Simulation summary

Compound	Symmetry	Theory	Result
Ru6V3Ta	P21/m	r²SCAN	ρλ product along the least favorable axis 33.0 ×10⁻¹⁶ Ω m²
PuK4F10	C2/m	r2SCAN+U	largest spin magnetic moment in an atom-centered sphere 2.78 μB
SnNbTiN	P-6m2	r²SCAN	Drude plasma energy ħΩ_p 5.12 eV; rms band velocity at the Fermi level 5.93 ×10⁵ m/s; product of electrical resistivity ρ and carrier mean free path λ 11.9 ×10⁻¹⁶ Ω m²; minimum plasma frequency 3.40 eV; plasma frequency along the direction where it is highest 5.79 eV; ρλ along the most favorable axis 9.27 ×10⁻¹⁶ Ω m²
Ba3Ge6O9N4	P3	r²SCAN	slope of Eg versus pressure 56.5 meV/GPa; computed volume deformation potential of the band gap aV -4.15 eV; computed volume deformation potential of the minimum direct band gap -4.17 eV; bulk modulus 73.5 GPa
WMoRh	I4mm	r²SCAN	Drude plasma energy ħΩ_p 6.03 eV; rms band velocity at the Fermi level 7.33 ×10⁵ m/s; product of electrical resistivity ρ and carrier mean free path λ 10.4 ×10⁻¹⁶ Ω m²; minimum plasma frequency 5.40 eV; plasma frequency along the direction where it is highest 6.31 eV; ρλ along the most favorable axis 9.41 ×10⁻¹⁶ Ω m²
Tl2Rb2Te3	C2/m	r2SCAN+rVV10	lightness in the CIE L*a*b* color space 67; redness (a*) 7; CIELAB b* 25; C*ab 26
Sr2Ni(BO3)2	C2/m	r2SCAN+U	abs(CQ) for Ni 20.5 MHz; highest pure quadrupole resonance frequency of nickel 10.2 MHz; electric field gradient Vzz at B 2.66 ×10²¹ V/m²; EFG asymmetry parameter η at the B site 0.04; abs(CQ) for B 2.61 MHz; highest pure quadrupole resonance frequency of boron 1.31 MHz
Hf4Zr3N8	C2/m	r²SCAN	unscreened intraband plasma energy 6.01 eV; minimum unscreened plasma energy over polarizations 5.91 eV; lowest bulk plasmon energy 2.38 eV; spectral width of the transmission window above the plasmon 0.44 eV; plasmonic FOM (−Re ε/Im ε) at 633 nm 1.3; solar absorptance of an opaque sample 38 %
GaPtRhBa2	P4/nmm	r²SCAN	n(Ba 5p) per atom summed over filled states 6.0; EF-referenced center of mass of the occupied Ba 5p partial DOS -13.68 eV; n(Rh 4d) per atom summed over filled states 8.5; EF-referenced center of mass of the occupied Rh 4d partial DOS -2.28 eV; n(Pt 5d) per atom summed over filled states 9.6; EF-referenced center of mass of the occupied Pt 5d partial DOS -2.52 eV
La2Mg3Pt2Al	Cm	r²SCAN	Pt–Al nearest-neighbor distance 2.64 Å; Mg–Pt nearest-neighbor distance 2.69 Å; La–Pt nearest-neighbor distance 2.87 Å
AlPd3Sc2	P-3m1	r²SCAN	avg. Bader vol. (Sc) 10.3 Å3; avg. Bader vol. (Pd) 22.9 Å3; avg. Bader vol. (Al) 10.4 Å3
silver copper sulfide	Pnma	r²SCAN	C11 51.5 GPa; C12 22.6 GPa; C13 17.5 GPa; C22 129 GPa; C23 64.3 GPa; C33 103 GPa